DFT results

one-shot HSE06 on r²SCAN+rVV10 orbitals and geometries run on substrate-free cubic CeO2 film (Fm-3m fluorite phase, (100) orientation, 7 cation layers), adsorbate-free (remark: not checked against measurements; the k-mesh can miss a band edge) finished: mean IE of the two faces = 7.78 eV
r²SCAN+rVV10 run on unsupported 5-cation-layer Hf0.5Zr0.5O2 (101) slab cleaved from the tetragonal P42/nmc phase, layered order with alternate Hf and Zr planes, 3.6 × 3.6 × 5.2 Å reference cell for indices, +1.5% biaxial lattice strain, no surface passivation (remark: not checked against measurements; it may have no barrier to the lower form; only metastable; the k-mesh can miss a band edge) finished: ionisation energy of the positively polarised face = 7.04 eV, ionization potential of the negatively polarized surface = 7.11 eV, depth of the conduction band minimum below the vacuum level of the positive polar face = 2.68 eV, depth of the conduction band minimum below the vacuum level of the negative polar face = 2.75 eV, calculated band gap Eg (counting any surface states) = 4.36 eV
one-shot HSE06 on r²SCAN+rVV10 orbitals and geometries run on unsupported 2-cation-layer ZrO2 (010) slab cleaved from the antipolar Pbca phase, Miller indices referred to a 10.1 × 5.3 × 5.1 Å cell, clean surface (remark: not checked against measurements; the film left that phase as it relaxed, and what it became depends on the search; the k-mesh can miss a band edge) finished: mean IE of the two faces = 8.95 eV, Eea averaged over the two sides = 3.60 eV, calculated band gap Eg (counting any surface states) = 5.34 eV
one-shot HSE06 on r²SCAN+rVV10 orbitals and geometries run on isolated TiO2(110) slab of 4 cation planes built from the α-PbO2-like Pbcn phase, Miller indices referred to a 4.5 × 5.5 × 4.9 Å cell, clean surface (remark: not checked against measurements; the k-mesh can miss a band edge) finished: mean IE of the two faces = 8.22 eV
one-shot HSE06 on r²SCAN+rVV10 orbitals and geometries run on freestanding (111)-oriented HfO2 thin film 5 cation layers thick, cut from the ferroelectric orthorhombic Pca2_1 phase, polar axis [001], Cl-substituted surfaces, 1 O per 45 Å² on each face exchanged for 2 Cl apiece (remark: this method missed its lab check; the k-mesh can miss a band edge) finished: ionization energy (IE) from the bulk VBM at the face with positive polarization charge = 7.90 eV, E_vac − E_VBM(bulk) at the negative polar surface = 9.95 eV